With GGA-PBEsol, we obtain for the band of the Si-O stretch of OH bonded to Si (mixed with the motion of the slab's own bonds; the lower in wavenumber of 2 such; one mode per cell) at the reacting site before the step O-HfI3* + H2O → O-HfI2(OH)* + HI (earlier: HfI4 binds at O-H and loses I as HI) on OH-terminated α-cristobalite SiO2(101) with 4.9 single Si-OH groups per nm² (1.6 nm² cell) (remark: such values missed their lab check in r2SCAN+rVV10) a harmonic wavenumber of 911 cm-1.